Crystal & Symmetry & Case & Functional & Remark & Result \\
\hline
LaO$_8$V$_2$Y & I$\bar{4}$m2 & - & PBEsol & doubtful & harmonic mean of the directional hole effective masses 1.504 mₑ \\
BInN$_2$ & Pmm2 & - & optB88-vdW & doubtful & harmonic mean of the directional hole effective masses 0.500 mₑ \\
AlNbO$_4$ & P$\bar{4}$m2 & - & LAK & doubtful & harmonic mean of the directional hole effective masses 1.112 mₑ \\
Ga4Al2P3Sb3 & P-4m2 & - & PBE & doubtful: the gap is so narrow that the bands may be inverted & harmonic mean of the directional hole effective masses 0.096 mₑ \\
Cs$_2$I$_6$PbSn & Pmc2$_1$ & biaxial ε$_∥$ = +1.5%, (001) plane & PBE & doubtful & harmonic mean of the directional hole effective masses 1.148 mₑ \\
O$_6$Pb$_2$SnZr & P4mm & - & mBJ & - & harmonic mean of the directional hole effective masses 0.762 mₑ \\
Br$_2$Ca$_4$NSb & I$\bar{4}$m2 & - & PBEsol & doubtful & harmonic mean of the directional hole effective masses 0.867 mₑ \\
As$_3$Ga$_4$P & Amm2 & biaxial ε$_∥$ = +3%, (001) plane & r2SCAN+rVV10 & - & harmonic mean of the directional hole effective masses 0.120 mₑ; ΔE vs. the undeformed cell 15.11 meV atom⁻¹; average in-plane normal stress (+ tensile, − compressive) 3.552 GPa \\
CaMnO$_2$ & I4$_1$/amd & - & PBE & doubtful & harmonic mean of the directional hole effective masses 1.362 mₑ \\
COSSi$_2$ & Cc & -1.6% [010] uniaxial strain & WC & - & harmonic mean of the directional hole effective masses 1.173 mₑ \\
KMoS$_2$ & P$\bar{1}$ & +2% [100] uniaxial strain & PBE & doubtful & harmonic mean of the directional hole effective masses 2.347 mₑ \\
Mo$_2$S$_3$Se & P3m1 & +3.6% [1$\bar{1}$00] uniaxial strain & LDA & - & harmonic mean of the directional hole effective masses 0.662 mₑ; ΔE vs. the undeformed cell 14.53 meV atom⁻¹; applied uniaxial stress (σ > 0 for tension) 7.186 GPa \\
Pb8SeTe7 & C2/m & - & r2SCAN & doubtful & harmonic mean of the directional hole effective masses 0.138 mₑ \\
B$_3$GaN$_3$P & Pmm2 & P = 4 GPa & GLLB-SC & doubtful & harmonic mean of the directional hole effective masses 0.494 mₑ \\
InAlN2 & Cm & +0.8% biaxial strain in the (001) plane & PBE & - & harmonic mean of the directional hole effective masses 0.499 mₑ \\
C$_5$Si & P3m1 & - & r2SCAN & - & harmonic mean of the directional hole effective masses 0.498 mₑ \\